Within r2SCAN+rVV10 on rescaled r2SCAN geometries, a H interstitial (H$_{i}$) in vanadium monocarbide (Fm-3m) (most stable site, H next to 1 C, H taken from H2 gas) (remark: not checked against measurements; run without spin, though r2SCAN would give the crystal moments) is found to have a heat of solution without zero-point correction of 1.66 eV and a solution energy with zero-point vibrational energy (ZPVE) evaluated at the r2SCAN level of 1.80 eV.
interstitial H in amorphous In-Ga-Zn oxide (In:Ga:Zn = 4:1:1) (mean over sites) was studied in HSE06 (relaxed in HSE06) (remark: a learned potential made the glass; not checked against measurements; leaves out levels buried in the valence band, so may be too shallow; some of its traps are shallow in r2SCAN, and may ionise in a larger cell), where its filled Kohn-Sham defect level relative to the conduction band minimum (charge -1, as a hydroxyl beside two trapped electrons) equals -0.84 eV.
Within optB88-vdW//rev-vdW-DF2, the elementary step (CH$_3$)$_3$CN* + * → CH$_3$C(CH$_2$)(CH$_3$)N* + H* on tetragonal MoSi$_2$(112) with Si termination (remark: the same calculation in rev-vdW-DF2 missed its lab check) is found to have an energy barrier for the surface reaction from the adsorbed initial state of 1.91 eV.
Within ωB97M-V//ωB97X-D3(BJ), gaseous NFCl2 (name: dichlorofluoroamine) (remark: not checked against measurements) is found to have an adiabatic IP of 10.22 eV, a vertical electron affinity EA_v of 0.35 eV and an AEA to a weakly bound anionic complex of fragments of 2.27 eV.
Within r2SCAN meta-GGA, O interstitial in 2:1:2 (In:Ga:Zn) amorphous In-Ga-Zn oxide (at a site where it rests at charge 0 as a peroxide ion, with O bonded to Ga at 1.93 Å, In at 2.32 Å, In at 2.50 Å, and O bonded to Ga at 1.99 Å, Zn at 2.05 Å) (remark: a learned potential made the glass; not checked against measurements, and a related check on crystals missed; one site in one model; includes a lasting rearrangement of the glass) is found to have a (0/2−) transition level above the valence band of 0.61 eV.
Within ωB97M-V//ωB97X-D3(BJ), gaseous GeCl3(NC4H8) (name: trichloro(pyrrolidino)germane) is found to have a N 2p weight in the hole orbital created by vertical ionization of 68 %, a H 1s weight in the hole orbital created by vertical ionization of 16 %, a C 2p weight in the hole orbital created by vertical ionization of 6 %, a Cl 3p weight in the hole orbital created by vertical ionization of 5 % and a hole-orbital RMS radius (vertical ionisation) of 1.6 Å.
One impact of a neutral 4 eV Xe atom on bare Pt(111) (incident at 45° from the normal, on a line that passes 1.17 Å from Pt at the top and 1.94 Å from Pt at the top, slab at 0 K, depths below the host's highest atom, negative above it) was studied in r2SCAN molecular dynamics (remark: one trajectory, not a mean), where its substrate kinetic energy E$_k$ at 401.3 fs equals 0.77 eV and its substrate kinetic energy E$_k$ at 443.3 fs equals 0.57 eV.
an anatase cell of 8 TiO$_2$ units with 1 of its titanium atoms replaced by silicon ((001) film at -2% biaxial strain, space group P-42m) was studied in r2SCAN+rVV10 (remark: not checked against measurements; its symmetry isn't settled), where its mean Ti–X distance (X = bonded atom) equals 1.925 Å, its shortest nearest-neighbour bond length at Ti sites equals 1.891 Å, its effective coordination number (ECoN) of Ti equals 5.8, its greatest distance of any Ti atom from its ideal site equals 0.08 Å, its mean Si–X distance (X = bonded atom) equals 1.788 Å and its shortest nearest-neighbour bond length at Si sites equals 1.783 Å.